DFT results

Formula	Symmetry	System	Theory	Remark	Result	lab value
ordered In0.25Al0.75P0.5As0.5	Pm	(001) in-plane biaxial strain of +1.6%	PBE	-	longest Al bond length in the first coordination shell 2.496 angstrom; relative change in the (001) interplanar spacing -0.806 %	-
RbMg2AsSe	I-4m2	(001) in-plane biaxial strain of -0.5%	HSE06	-	calculated bandgap 1.4 eV	-
Zr3CN2	C2/m	C2/m ordering, 50% unlike pairs	PET-OMat-S (machine-learned potential)	-	volume per atom 12 Å^3/atom	-
AlBN2	Amm2	-	rev-vdW-DF2	-	electron effective mass 0.49 m_e	-
YMn2Al3	P6/mmm	-	PET-OMat-S (machine-learned potential)	-	C44 57.62 GPa; Poisson's ratio (Voigt–Reuss–Hill average) 0.270; longitudinal sound velocity vl (polycrystalline) 6.170 km s⁻¹; vt (polycrystal) 3.464 km s⁻¹; elastic Debye temperature θD 443.7 K	-
VWO5	I4mm	-	LDA	-	E_form -2.4 eV per atom	-
ordered Hf0.8Ti0.2C	Immm	(100) in-plane biaxial strain of +1.6%	r2SCAN	-	lattice parameter along the a axis 3.218 angstrom; lattice parameter b 4.658 angstrom; lattice constant c 16.45 angstrom; ρ_calc 11.07 g/cm³; ⟨dNN⟩ 2.289 angstrom; minimum first-shell distance around Hf 2.281 angstrom	-
silicon carbide (SiC)	P3m1	(0001) in-plane biaxial strain of +1.5%	EDIP (force field)	-	total energy per atom referenced to zero strain 7.249 meV atom⁻¹; average in-plane normal stress (+ tensile, − compressive) 7.332 GPa	-
YGa4N5	R-3m	-	PBEsol	-	volume per atom 10 Å^3/atom	-
NbMo3N4	C2/m	-	r2SCAN	-	average DOS within approximately ±0.2 eV of the Fermi level 0.427 states/eV per atom	-
ordered Zr0.25Hf0.75O2	Pmm2	-	rSCAN	doubtful: it includes the strain energy of another functional's geometry	E_form -3.7 eV per atom	-
Pb3HfZrNbO9	P3m1	-	MACE-MPA-0 (machine-learned potential)	-	incompressibility 121 GPa	-
Al2NP	P-4m2	-	WC	-	electron effective mass 0.33 m_e	-
CdZn3O4	Cm	-	PBEsol+D3	-	volume per atom 13 Å^3/atom	-
rock-salt zinc oxide	Fm-3m	(001) in-plane biaxial strain of -1.6%	PBEsol	doubtful	directionally averaged hole effective mass (harmonic mean) 0.739 m_e	unstrained ZnO (P63mc): hole mass 0.59 m_e (overall value)
Si3C2	R3m	(0001) in-plane biaxial strain of -3%	GFN1-xTB (tight binding)	-	average DOS within approximately ±0.2 eV of the Fermi level 0.171 states/eV per atom	-
Ge2As2Te5	P-3m1	(0001) in-plane biaxial strain of +1.2%	rVV10	-	volume per atom 29 Å^3/atom	-
Cu2Mn2AsBi	P4mm	-	SevenNet-l3i5 (machine-learned potential)	-	lowest q = 0 optical phonon frequency ν_opt (minus sign if imaginary) 56.16 cm-1	-
HgPb2	I4/mcm	lattice parameters set to RhPb2 values	optB86b-vdW	-	average DOS within approximately ±0.2 eV of the Fermi level 0.376 states/eV per atom	-
Mn2AuAl	P4/mmm	-	PBEsol	-	calculated bandgap 0.0 eV	-
CaCuP	P63/mmc	on the lattice of SrCuP	PBEsol	-	average DOS within approximately ±0.2 eV of the Fermi level 0.169 states/eV per atom	-
ordered TiNCl0.5Br0.5	Pmm2	under biaxial strain of +1.5% in the (001) plane, other dimensions fixed	HSE06	-	calculated bandgap 1.5 eV	-
MoFe2Al	I4/mmm	under biaxial strain of -4.5% in the (001) plane, other dimensions fixed	PBE	-	⟨dNN⟩ 2.466 angstrom; minimum first-shell distance around Mo 2.466 angstrom; longest Mo bond length in the first coordination shell 2.466 angstrom	-
titanium disilicide (TiSi2)	Fm-3m	-	PBEsol	-	ρ_calc 3.402 g/cm³; ⟨dNN⟩ 2.545 angstrom; lattice parameter along the a axis 5.878 angstrom; shortest Ti nearest-neighbor distance 2.545 angstrom	TiSi2 (Fddd): density 4 g/cm³ (300 K)
SrCr2Ga2	F222	-	PBE	-	volume per atom 23 Å^3/atom	-
TaNbC2	P-6	-	r2SCAN	-	average DOS within approximately ±0.4 eV of the Fermi level 0.460 states/eV per atom	-
NiPt	Pm-3m	-	MACE-MPA-0 (machine-learned potential)	-	volume per atom 14 Å^3/atom	-
full-Heusler AlTaFe2	Fm-3m	-	PBEsol	-	Voigt–Reuss–Hill shear modulus 148.7 GPa; Young's modulus (Voigt–Reuss–Hill average) 369.8 GPa; C11 441.0 GPa; C12 140.0 GPa; C44 147.5 GPa	-
BaSrZrSnO6	P4_2/mmc	-	PBEsol	-	average high-frequency dielectric constant 4.513; mean long-wavelength refractive index 2.124; optical birefringence (extraordinary minus ordinary) 0.001	-
Ta2NbP3	P-3m1	-	PBEsol	-	C33 251.9 GPa; C44 148.1 GPa; Poisson's ratio (Voigt–Reuss–Hill average) 0.308; longitudinal sound velocity vl (polycrystalline) 5.646 km s⁻¹; vt (polycrystal) 2.972 km s⁻¹; elastic Debye temperature θD 394.4 K	-
PbCaZr2O6	P4/mmm	-	r²SCANh	-	calculated lowest direct band-gap energy E_dir 4.016 eV	-
GeBi2Sb2Te7	P-3m1	uniaxial strain ε = +1.5% along [11-20]	HSE06@PBE	doubtful: the step to a band edge, which was taken from another method's bands, may not hold here	calculated bandgap 0.4 eV	-